First-principles data

DFT-LDA gives CuAg2VTe4 (space group P-42m) a bulk elastic modulus of 30 GPa.
PET-MAD-S 1.6+D3(BJ) (machine-learned potential) gives Sr2LuAgF8 (space group I4/mmm) a bulk elastic modulus of 83 GPa.